Computed values

| Compound | System | Method | Remark | Result |
|---|---|---|---|---|
| amorphous InGaZnO4 of low density (5.24 g/cm³) | O atom (neighbours Ga at 1.81 Å (which has 4 O), Ga at 1.86 Å (4 O), Zn at 2.00 Å (4 O)), defect-free, quenched sample 8, 1 eV broadening, energy scale calibrated to ZnO's measured peak | LAK with a full core hole on r2SCAN geometries | not checked against measurements; a learned potential made the glass | cross section at the 1st of 2 maxima in the O K-edge NEXAFS spectrum 1.15 Mb; maximum cross-section σ_max of O K-edge absorption peak 2 of 2 0.80 Mb |
| amorphous InGaZnO_x (In/Ga/Zn molar ratio 1/1/2) | O atom (of a hydroxyl; neighbours Zn at 2.08 Å (which has 4 O), Zn at 2.11 Å (4 O), In at 2.13 Å (5 O); H at 0.988 Å; 0.99 Å from the defect) at interstitial H (charge +1; as a hydroxyl; nearest metals Zn at 2.4 Å, Zn at 2.6 Å, Ga at 2.6 Å, In at 2.8 Å and Ga at 2.8 Å), broadening of 1 eV, energy axis shifted so the ZnO peak matches experiment | LAK with a full core hole on r2SCAN geometries | not checked against measurements; a learned potential made the glass | cross-section at the top of the only O K-edge NEXAFS peak 1.48 Mb |
| amorphous In-Zn-O with In:Zn = 1:2 | O atom (neighbours Zn at 1.92 Å (which has 4 O), Zn at 1.94 Å (3 O), Zn at 2.05 Å (4 O), In at 2.14 Å (6 O); 2.52 Å from the defect) at an O vacancy (charge 0; the missing O was bonded to 2 In and 2 Zn; nearest metals Zn at 1.7 Å, In at 1.8 Å, In at 2.1 Å, Zn at 2.9 Å and Zn at 3.5 Å), broadening of 1 eV, energy axis shifted so the ZnO peak matches experiment | LAK with a full core hole on r2SCAN geometries | not checked against measurements; a learned potential made the glass; it may ionize in a larger cell | cross section at the 1st of 4 maxima in the O K-edge NEXAFS spectrum 0.90 Mb; maximum cross-section σ_max of O K-edge absorption peak 2 of 4 0.94 Mb; photoabsorption cross-section σ at the 3rd of 4 O K-edge peaks 0.82 Mb; σ_peak (O K-edge, peak 4 of 4) 0.45 Mb |
| amorphous In-Zn-O with In:Zn = 1:1 | mean spectrum of 8 random O atoms, defect-free, melt-quenched sample 7, broadened by 1 eV, energy scale aligned to the experimental peak of ZnO | r2SCAN with a full core hole | not checked against measurements; a learned potential made the glass | cross section at the 1st of 2 maxima in the O K-edge NEXAFS spectrum 0.84 Mb; maximum cross-section σ_max of O K-edge absorption peak 2 of 2 0.78 Mb |
| amorphous Ga-Zn oxide (Ga:Zn = 1:5) | O atom (neighbours Ga at 1.85 Å (which has 4 O), Zn at 1.88 Å (4 O), Zn at 1.91 Å (4 O)), defect-free, quenched sample 2, 1 eV broadening, energy scale calibrated to ZnO's measured peak | LAK with a full core hole on r2SCAN geometries | not checked against measurements; a learned potential made the glass | cross section at the 1st of 3 maxima in the O K-edge NEXAFS spectrum 0.93 Mb; maximum cross-section σ_max of O K-edge absorption peak 2 of 3 0.69 Mb; photoabsorption cross-section σ at the 3rd of 3 O K-edge peaks 0.42 Mb |
| amorphous In-Ga-O with In:Ga = 1:5 | O atom (neighbours Ga at 1.84 Å (which has 4 O), Ga at 1.85 Å (4 O), In at 2.19 Å (6 O)), defect-free, melt-quenched sample 8, broadened by 1 eV, energy scale aligned to the experimental peak of ZnO | r2SCAN with a full core hole | not checked against measurements; a learned potential made the glass | cross section at the 1st of 2 maxima in the O K-edge NEXAFS spectrum 1.23 Mb; maximum cross-section σ_max of O K-edge absorption peak 2 of 2 0.91 Mb |
| amorphous InGaZnO_x (In/Ga/Zn molar ratio 3/2/1) | O atom (neighbours In at 2.16 Å (which has 5 O), In at 2.17 Å (6 O), In at 2.28 Å (4 O), In at 2.59 Å (5 O); 3.4 Å from the defect) at an O vacancy (charge 0; the missing O was bonded to 2 In and 2 Ga; nearest metals In at 2.1 Å, In at 2.1 Å, Ga at 2.1 Å, Ga at 2.4 Å and In at 3.5 Å), broadening of 1 eV, energy axis shifted so the ZnO peak matches experiment | r2SCAN with a full core hole | not checked against measurements; a learned potential made the glass | cross section at the 1st of 3 maxima in the O K-edge NEXAFS spectrum 0.69 Mb; maximum cross-section σ_max of O K-edge absorption peak 2 of 3 0.97 Mb; photoabsorption cross-section σ at the 3rd of 3 O K-edge peaks 0.35 Mb |
| amorphous In-Zn-O with In:Zn = 5:1 | O atom (neighbours Zn at 2.00 Å (which has 4 O), In at 2.06 Å (4 O), In at 2.18 Å (6 O), In at 2.33 Å (6 O); 3.22 Å from the defect) at an O vacancy (charge 0; the missing O was bonded to 3 In and 1 Zn; nearest metals In at 1.8 Å, Zn at 2.4 Å, In at 2.6 Å, In at 2.7 Å and In at 3.0 Å), broadening of 1 eV, energy axis shifted so the ZnO peak matches experiment | r2SCAN with a full core hole | not checked against measurements; a learned potential made the glass; it may ionize in a larger cell | cross section at the 1st of 2 maxima in the O K-edge NEXAFS spectrum 0.97 Mb; maximum cross-section σ_max of O K-edge absorption peak 2 of 2 0.68 Mb |
| amorphous In2O3 (a-In2O3) | O atom (neighbours In at 2.13 Å (which has 5 O), In at 2.13 Å (5 O), In at 2.26 Å (6 O), In at 2.27 Å (6 O)), defect-free, melt-quenched sample 5, broadened by 1 eV, energy scale aligned to the experimental peak of ZnO | LAK with a full core hole on r2SCAN geometries | not checked against measurements; a learned potential made the glass | cross section at the 1st of 3 maxima in the O K-edge NEXAFS spectrum 1.28 Mb; maximum cross-section σ_max of O K-edge absorption peak 2 of 3 0.69 Mb; photoabsorption cross-section σ at the 3rd of 3 O K-edge peaks 0.67 Mb |
| amorphous In-Ga-O with In:Ga = 2:1 | mean spectrum of 8 random O atoms, defect-free, melt-quenched sample 6, broadened by 1 eV, energy scale aligned to the experimental peak of ZnO | r2SCAN with half a core hole | not checked against measurements; a learned potential made the glass | cross section at the 1st of 2 maxima in the O K-edge NEXAFS spectrum 0.97 Mb; maximum cross-section σ_max of O K-edge absorption peak 2 of 2 0.91 Mb |
| amorphous In-Ga-O with In:Ga = 1:1 | O atom (neighbours In at 2.09 Å (which has 5 O), In at 2.13 Å (6 O), Ga at 2.19 Å (5 O), In at 2.23 Å (6 O)), defect-free quenched model 2 in its rearranged, lower-energy state, convolved with a 1 eV broadening function, energy axis calibrated on the observed ZnO peak | r2SCAN with a full core hole | not checked against measurements; a learned potential made the glass | cross section at the 1st of 2 maxima in the O K-edge NEXAFS spectrum 1.11 Mb; maximum cross-section σ_max of O K-edge absorption peak 2 of 2 0.93 Mb |
| amorphous In-Ga-Zn oxide (In:Ga:Zn = 4:1:1) | O atom (neighbours Zn at 1.91 Å (which has 4 O), In at 2.07 Å (5 O), In at 2.15 Å (4 O); 3.46 Å from the defect) at an O vacancy (charge 0; the missing O was bonded to 3 In and 1 Zn; nearest metals In at 1.9 Å, In at 2.2 Å, Zn at 2.5 Å, In at 2.6 Å and Ga at 3.2 Å), 1 eV broadening, energy scale calibrated to ZnO's measured peak | r2SCAN with half a core hole | not checked against measurements; a learned potential made the glass | cross section at the 1st of 3 maxima in the O K-edge NEXAFS spectrum 0.94 Mb; maximum cross-section σ_max of O K-edge absorption peak 2 of 3 1.03 Mb; photoabsorption cross-section σ at the 3rd of 3 O K-edge peaks 0.70 Mb |
| amorphous Ga-Zn oxide (Ga:Zn = 2:1) | O atom (of a hydroxyl; neighbours Ga at 1.89 Å (which has 4 O), Ga at 1.89 Å (4 O); H at 1.048 Å; 1.05 Å from the defect) at interstitial H (charge +1; as a hydroxyl; nearest metals Ga at 2.2 Å, Ga at 2.3 Å, Ga at 2.6 Å, Ga at 2.8 Å and Ga at 3.4 Å), 1 eV broadening, energy scale calibrated to ZnO's measured peak | r2SCAN with half a core hole | not checked against measurements; a learned potential made the glass | cross section at the 1st of 2 maxima in the O K-edge NEXAFS spectrum 1.03 Mb; maximum cross-section σ_max of O K-edge absorption peak 2 of 2 1.33 Mb |
| amorphous InGaZnO_x (In/Ga/Zn molar ratio 1/1/4) | O atom (neighbours Ga at 1.90 Å (which has 4 O), Ga at 1.91 Å (4 O), Zn at 1.95 Å (4 O), Zn at 2.27 Å (4 O); 1.59 Å from the defect) at an O vacancy (charge +2; the missing O was bonded to 1 In, 1 Ga and 2 Zn; nearest metals Zn at 2.1 Å, Zn at 2.3 Å, Ga at 2.3 Å, In at 2.6 Å and Ga at 2.9 Å), broadening of 1 eV, energy axis shifted so the ZnO peak matches experiment | r2SCAN with a full core hole | not checked against measurements; a learned potential made the glass | cross section at the 1st of 2 maxima in the O K-edge NEXAFS spectrum 1.40 Mb; maximum cross-section σ_max of O K-edge absorption peak 2 of 2 0.39 Mb |
| amorphous Ga-Zn-O with Ga:Zn = 1:1 | O atom (neighbours Ga at 1.87 Å (which has 4 O), Ga at 1.89 Å (4 O), Ga at 1.91 Å (3 O); 2.98 Å from the defect) at an O vacancy (charge 0; the missing O was bonded to 1 Ga and 2 Zn; nearest metals Ga at 1.4 Å, Zn at 1.5 Å, Zn at 1.8 Å, Ga at 3.3 Å and Ga at 3.4 Å), broadening of 1 eV, energy axis shifted so the ZnO peak matches experiment | r2SCAN with half a core hole | not checked against measurements; a learned potential made the glass | cross-section at the top of the only O K-edge NEXAFS peak 1.52 Mb |
| amorphous InGaZnO_x (In/Ga/Zn molar ratio 1/4/1) | O atom (neighbours Ga at 1.96 Å (which has 5 O), Ga at 1.96 Å (5 O), In at 2.22 Å (5 O)), defect-free, melt-quenched sample 1, broadened by 1 eV, energy scale aligned to the experimental peak of ZnO | r2SCAN with a full core hole | not checked against measurements; a learned potential made the glass | cross section at the 1st of 3 maxima in the O K-edge NEXAFS spectrum 1.10 Mb; maximum cross-section σ_max of O K-edge absorption peak 2 of 3 0.74 Mb; photoabsorption cross-section σ at the 3rd of 3 O K-edge peaks 0.74 Mb |
| amorphous In-Ga-Zn oxide (In:Ga:Zn = 10:1:1) | O atom (neighbours Ga at 1.84 Å (which has 4 O), In at 2.02 Å (6 O), In at 2.10 Å (6 O); 2.98 Å from the defect) at an O vacancy (charge 0; the missing O was bonded to 2 Ga and 1 Zn; nearest metals Ga at 1.5 Å, Ga at 1.7 Å, Zn at 2.1 Å, Ga at 3.2 Å and In at 3.5 Å), 1 eV broadening, energy scale calibrated to ZnO's measured peak | LAK with a full core hole on r2SCAN geometries | not checked against measurements; a learned potential made the glass; it may ionize in a larger cell | cross section at the 1st of 2 maxima in the O K-edge NEXAFS spectrum 0.97 Mb; maximum cross-section σ_max of O K-edge absorption peak 2 of 2 0.87 Mb |
| amorphous In-Ga-O with In:Ga = 1:2 | O atom (neighbours Ga at 1.82 Å (which has 4 O), In at 2.11 Å (6 O), In at 2.14 Å (6 O); 3.88 Å from the defect) at an O vacancy (charge 0; the missing O was bonded to 1 In and 2 Ga; nearest metals Ga at 1.6 Å, Ga at 1.8 Å, In at 2.2 Å, Ga at 3.2 Å and Ga at 3.5 Å), broadening of 1 eV, energy axis shifted so the ZnO peak matches experiment | r2SCAN with half a core hole | not checked against measurements; a learned potential made the glass | cross section at the 1st of 4 maxima in the O K-edge NEXAFS spectrum 1.18 Mb; maximum cross-section σ_max of O K-edge absorption peak 2 of 4 0.91 Mb; photoabsorption cross-section σ at the 3rd of 4 O K-edge peaks 0.98 Mb; σ_peak (O K-edge, peak 4 of 4) 0.61 Mb |
| amorphous In-Ga-Zn oxide (In:Ga:Zn = 5:1:3) | O atom (neighbours Zn at 1.93 Å (which has 4 O), Zn at 1.97 Å (4 O), Zn at 1.98 Å (4 O), In at 2.40 Å (5 O); 3.06 Å from the defect) at an O vacancy (charge 0; the missing O was bonded to 3 In and 1 Zn; nearest metals Zn at 1.7 Å, In at 2.0 Å, In at 2.2 Å, In at 2.8 Å and Zn at 3.0 Å), 1 eV broadening, energy scale calibrated to ZnO's measured peak | r2SCAN with half a core hole | not checked against measurements; a learned potential made the glass; it may ionize in a larger cell | cross section at the 1st of 4 maxima in the O K-edge NEXAFS spectrum 0.85 Mb; maximum cross-section σ_max of O K-edge absorption peak 2 of 4 0.98 Mb; photoabsorption cross-section σ at the 3rd of 4 O K-edge peaks 0.75 Mb; σ_peak (O K-edge, peak 4 of 4) 0.47 Mb |
| amorphous InGaZnO_x (In/Ga/Zn molar ratio 3/1/2) | O atom (neighbours Zn at 1.93 Å (which has 5 O), In at 2.12 Å (5 O), In at 2.14 Å (6 O), In at 2.36 Å (6 O)), defect-free, melt-quenched sample 7, broadened by 1 eV, energy scale aligned to the experimental peak of ZnO | r2SCAN with a full core hole | not checked against measurements; a learned potential made the glass | cross section at the 1st of 3 maxima in the O K-edge NEXAFS spectrum 1.00 Mb; maximum cross-section σ_max of O K-edge absorption peak 2 of 3 0.68 Mb; photoabsorption cross-section σ at the 3rd of 3 O K-edge peaks 0.84 Mb |
| amorphous In-Zn-O with In:Zn = 2:1 | O atom (neighbours Zn at 2.00 Å (which has 4 O), In at 2.19 Å (6 O), In at 2.27 Å (6 O), In at 2.28 Å (6 O)), defect-free, melt-quenched sample 6, broadened by 1 eV, energy scale aligned to the experimental peak of ZnO | LAK with a full core hole on r2SCAN geometries | not checked against measurements; a learned potential made the glass | cross section at the 1st of 2 maxima in the O K-edge NEXAFS spectrum 1.14 Mb; maximum cross-section σ_max of O K-edge absorption peak 2 of 2 0.90 Mb |
| amorphous In-Ga-Zn oxide (In:Ga:Zn = 1:3:6) | O atom (neighbours Ga at 1.84 Å (which has 4 O), Zn at 1.93 Å (4 O), In at 2.21 Å (6 O); 3.0 Å from the defect) at an O vacancy (charge +2; the missing O was bonded to 1 Ga and 3 Zn; nearest metals Zn at 2.0 Å, Zn at 2.0 Å, Ga at 2.2 Å, Zn at 2.8 Å and Ga at 3.0 Å), 1 eV broadening, energy scale calibrated to ZnO's measured peak | r2SCAN with a full core hole | not checked against measurements; a learned potential made the glass; includes a lasting rearrangement of the glass | cross section at the 1st of 3 maxima in the O K-edge NEXAFS spectrum 0.93 Mb; maximum cross-section σ_max of O K-edge absorption peak 2 of 3 0.83 Mb; photoabsorption cross-section σ at the 3rd of 3 O K-edge peaks 0.46 Mb |
| amorphous Ga-Zn-O with Ga:Zn = 1:2 | O atom (of a hydroxyl; neighbours Zn at 1.97 Å (which has 4 O), Zn at 2.07 Å (4 O), Zn at 2.08 Å (4 O); H at 0.973 Å; 0.97 Å from the defect) at interstitial H (charge +1; as a hydroxyl; nearest metals Zn at 2.5 Å, Zn at 2.5 Å, Zn at 2.5 Å, Zn at 2.8 Å and Zn at 2.8 Å), broadening of 1 eV, energy axis shifted so the ZnO peak matches experiment | r2SCAN with a full core hole | not checked against measurements; a learned potential made the glass | cross section at the 1st of 3 maxima in the O K-edge NEXAFS spectrum 1.78 Mb; maximum cross-section σ_max of O K-edge absorption peak 2 of 3 0.51 Mb; photoabsorption cross-section σ at the 3rd of 3 O K-edge peaks 0.45 Mb |
| amorphous In-Ga-O with In:Ga = 3:1 | mean spectrum of 8 random O atoms, defect-free, melt-quenched sample 5, broadened by 1 eV, energy scale aligned to the experimental peak of ZnO | r2SCAN with half a core hole | not checked against measurements; a learned potential made the glass | cross section at the 1st of 2 maxima in the O K-edge NEXAFS spectrum 1.04 Mb; maximum cross-section σ_max of O K-edge absorption peak 2 of 2 0.85 Mb |